First-principles data

1. (01-13) Li3Cu2Zn4 surface (P-3m1, no. 164): r2SCAN surface energy γ 1.07 J m⁻²
2. (110) HgZnBe2Te4 surface (I-4, no. 82): r²SCAN+rVV10 surface energy γ 0.44 J m⁻²
3. (001) Gd2Fe3Ni7 surface (Cmmm, no. 65): r2SCAN surface energy γ 2.07 J m⁻²
4. (100) SiP surface (Pm, no. 6): r2SCAN (remark: may be polar) surface energy γ 0.78 J m⁻²
5. (110) Ga4BiSb3 surface (P-43m, no. 215): r2SCAN surface energy γ 0.52 J m⁻²
6. (22-1) ThVN3 surface (C2/c, no. 15): r2SCAN surface energy γ 1.16 J m⁻²
7. (01-12) Fe8Co7Ni surface (R3m, no. 160): r2SCAN surface energy γ 2.63 J m⁻²
8. (110) Co5In11 surface (P2/m, no. 10): r2SCAN surface energy γ 0.80 J m⁻²